First-principles data

PBEsol predicts that rhombohedral Hf1 La2 O6 Sr1 (#148) has a hole eff. mass (directional harmonic avg.) of 1.678 m_e. r2SCAN predicts that LaAu2CdGa2 (P-3m1) (-1.5% uniaxial strain along [0001]) has an average lateral strain of 0.396 %. OFR2 gives B2 IrAl (ε_[001] = +1.5%, uniaxial) a V/N of 13 Å³/atom. PET-MAD-S 1.6 (machine-learned potential) predicts that KHgBr3 (Pm-3m) has a bulk modulus of 28 GPa.